* PtAgZn₂ (space group Fm3̄m, #225): HSE C44 74.51 GPa, Poisson's ratio νH in the Hill approximation 0.391
* K₂CsNbO₄ (space group I4̄, #82): MACE-MPA-0 (machine-learned potential) C44 7.01 GPa, Poisson's ratio νH in the Hill approximation 0.373, longitudinal acoustic velocity (polycrystalline average) 3.548 km s⁻¹, S-wave velocity of the polycrystalline material 1.597 km s⁻¹, Debye temperature ΘD from the average sound velocity 185.2 K
* BaTiN2 (space group P4/nmm): PET-OMAD-S (machine-learned potential) C44 43.35 GPa, Poisson's ratio νH in the Hill approximation 0.302, longitudinal acoustic velocity (polycrystalline average) 5.503 km s⁻¹, S-wave velocity of the polycrystalline material 2.932 km s⁻¹, Debye temperature ΘD from the average sound velocity 390.0 K
* Y2CuZnP2O2 (space group P-4m2): MACE-MPA-0 (machine-learned potential) C44 29.47 GPa, Poisson's ratio νH in the Hill approximation 0.320, longitudinal acoustic velocity (polycrystalline average) 5.559 km s⁻¹, S-wave velocity of the polycrystalline material 2.858 km s⁻¹, Debye temperature ΘD from the average sound velocity 380.3 K
* BaHfAs₂O₈ (space group P3̄, #147): SevenNet-0 (machine-learned potential) C44 27.55 GPa, Poisson's ratio νH in the Hill approximation 0.211, longitudinal acoustic velocity (polycrystalline average) 3.654 km s⁻¹, S-wave velocity of the polycrystalline material 2.211 km s⁻¹, Debye temperature ΘD from the average sound velocity 286.8 K
* MgPt2In (space group P4/mmm): PET-OMat-S (machine-learned potential) C44 62.87 GPa, Poisson's ratio νH in the Hill approximation 0.332, longitudinal acoustic velocity (polycrystalline average) 3.953 km s⁻¹, S-wave velocity of the polycrystalline material 1.984 km s⁻¹, Debye temperature ΘD from the average sound velocity 257.8 K
* RuCuBi2O6 (space group R3): r²SCAN (remark: not the ground state; doubtful: this method may have relaxed the cell to another structure than the given one) C44 30.43 GPa, largest single-site spin moment (m_max) 1.424 μ_B
* FeNi₂Ag (space group R3̄m, #166): PET-OMat-S (machine-learned potential) C44 44.83 GPa, Poisson's ratio νH in the Hill approximation 0.348, longitudinal acoustic velocity (polycrystalline average) 4.839 km s⁻¹, S-wave velocity of the polycrystalline material 2.338 km s⁻¹, Debye temperature ΘD from the average sound velocity 333.8 K
* CaMgSe2 (space group R-3m): PET-OMat-S+D3(BJ) (machine-learned potential) C44 41.60 GPa, Poisson's ratio νH in the Hill approximation 0.237, longitudinal acoustic velocity (polycrystalline average) 5.107 km s⁻¹, S-wave velocity of the polycrystalline material 2.997 km s⁻¹, Debye temperature ΘD from the average sound velocity 350.2 K
* CaYPd₂ (space group P4/mmm, #123): PET-OMat-S (machine-learned potential) C44 21.83 GPa, Poisson's ratio νH in the Hill approximation 0.312, longitudinal acoustic velocity (polycrystalline average) 3.834 km s⁻¹, S-wave velocity of the polycrystalline material 2.003 km s⁻¹, Debye temperature ΘD from the average sound velocity 237.4 K
* AgRhPdZn (space group F-43m): GGA-PBEsol C44 88.20 GPa, Poisson's ratio νH in the Hill approximation 0.411
* WAg₅ (space group R32, #155): EAM (force field) C44 28.89 GPa, Poisson's ratio νH in the Hill approximation 0.354, longitudinal acoustic velocity (polycrystalline average) 3.717 km s⁻¹, S-wave velocity of the polycrystalline material 1.768 km s⁻¹, Debye temperature ΘD from the average sound velocity 229.0 K
* Ni₂Zn₂Ge (space group P3̄m1, #164): SevenNet-0 (machine-learned potential) C44 32.48 GPa, Poisson's ratio νH in the Hill approximation 0.371, longitudinal acoustic velocity (polycrystalline average) 4.765 km s⁻¹, S-wave velocity of the polycrystalline material 2.157 km s⁻¹, Debye temperature ΘD from the average sound velocity 301.3 K
* MgB2GeO6 (space group R-3): PET-OMat-S (machine-learned potential) C44 66.94 GPa, Poisson's ratio νH in the Hill approximation 0.229, longitudinal acoustic velocity (polycrystalline average) 8.395 km s⁻¹, S-wave velocity of the polycrystalline material 4.977 km s⁻¹, Debye temperature ΘD from the average sound velocity 788.3 K
* Ga3B4P7 (space group R3m): PET-OMat-S (machine-learned potential) C44 70.27 GPa, Poisson's ratio νH in the Hill approximation 0.213, calculated Vickers hardness (empirical relation) 11.85 GPa, longitudinal acoustic velocity (polycrystalline average) 7.709 km s⁻¹, S-wave velocity of the polycrystalline material 4.654 km s⁻¹, Debye temperature ΘD from the average sound velocity 616.3 K
* ScCu₂GaO₄ (space group P3̄m1, #164): PET-OMat-S+D3(BJ) (machine-learned potential) C44 16.80 GPa, Poisson's ratio νH in the Hill approximation 0.364, longitudinal acoustic velocity (polycrystalline average) 6.208 km s⁻¹, S-wave velocity of the polycrystalline material 2.867 km s⁻¹, Debye temperature ΘD from the average sound velocity 420.5 K
* SrMgGa₃ (space group I4̄m2, #119): SevenNet-0 (machine-learned potential) C44 11.34 GPa, Poisson's ratio νH in the Hill approximation 0.375, longitudinal acoustic velocity (polycrystalline average) 3.377 km s⁻¹, S-wave velocity of the polycrystalline material 1.511 km s⁻¹, Debye temperature ΘD from the average sound velocity 179.5 K
* Zr₃Ag₂PdAl₃ (space group P6̄2m, #189): SevenNet-l3i5 (machine-learned potential) C44 37.02 GPa, Poisson's ratio νH in the Hill approximation 0.390, longitudinal acoustic velocity (polycrystalline average) 4.774 km s⁻¹, S-wave velocity of the polycrystalline material 2.029 km s⁻¹, Debye temperature ΘD from the average sound velocity 257.8 K
* Rb4CsH5 (space group R-3m): PET-MAD-S 1.6 (machine-learned potential) C44 11.79 GPa, Poisson's ratio νH in the Hill approximation 0.192, longitudinal acoustic velocity (polycrystalline average) 2.884 km s⁻¹, S-wave velocity of the polycrystalline material 1.782 km s⁻¹, Debye temperature ΘD from the average sound velocity 193.4 K
* TiCu₂ (space group P4/nmm, #129): PET-MAD-S 1.6 (machine-learned potential) C44 87.26 GPa, Poisson's ratio νH in the Hill approximation 0.319, longitudinal acoustic velocity (polycrystalline average) 5.204 km s⁻¹, S-wave velocity of the polycrystalline material 2.685 km s⁻¹, Debye temperature ΘD from the average sound velocity 377.7 K
* Fe₂AlGe (space group P4/mmm, #123): PET-OMat-S (machine-learned potential) C44 100.1 GPa, Poisson's ratio νH in the Hill approximation 0.279, longitudinal acoustic velocity (polycrystalline average) 6.308 km s⁻¹, S-wave velocity of the polycrystalline material 3.493 km s⁻¹, Debye temperature ΘD from the average sound velocity 509.8 K
* NbTiZnIn (space group P4mm, #99): PET-OMat-S (machine-learned potential) C44 81.92 GPa, Poisson's ratio νH in the Hill approximation 0.294, longitudinal acoustic velocity (polycrystalline average) 5.016 km s⁻¹, S-wave velocity of the polycrystalline material 2.710 km s⁻¹, Debye temperature ΘD from the average sound velocity 345.3 K
* TiIrNiGe (space group I-4m2): PET-OMat-S (machine-learned potential) C44 60.09 GPa, Poisson's ratio νH in the Hill approximation 0.377
* Ba₂Sr₂P₂O (space group I4/mmm, #139): MACE-MPA-0 (machine-learned potential) C44 21.76 GPa, Poisson's ratio νH in the Hill approximation 0.247, longitudinal acoustic velocity (polycrystalline average) 4.492 km s⁻¹, S-wave velocity of the polycrystalline material 2.603 km s⁻¹, Debye temperature ΘD from the average sound velocity 280.8 K